Computed values

DFT (PBEsol) run on Al2Rh4FeHg [#123] finished: speed of sound (shear waves, polycrystal) = 2.732 km s⁻¹, Θ_D (elastic) = 378.1 K